| Compound | Space group | Case | Method | Cell volume per atom [Å3/atom] |
|---|---|---|---|---|
| LiRh2Si2 | P4/mbm, tetragonal | - | PBE | 13.6 |
| Sc2AuSn | F-43m, cubic | - | r2SCAN | 21.1 |
| AgFeF4 | Cmmm | - | PBEsol | 14.1 |
| MnCoW2O8 | P2, monoclinic | under uniaxial strain of -1.5% in the [001] direction | CHGNet 0.3.0 (machine-learned potential) | 11.8 |